DFT results

Pd2SeS3 (space group Pc) by rVV10 => ΔE_f -0.3 eV atom⁻¹